Computed values

Calculations on Nb₂Ca₃O₈ [#166] with DFT (PBEsol) yield a mean atomic volume of 14.2 Å^3/atom.
Calculations on In4GaPAs4 [Imm2] with SevenNet-0 (machine-learned potential) yield a mean atomic volume of 27.6 Å^3/atom.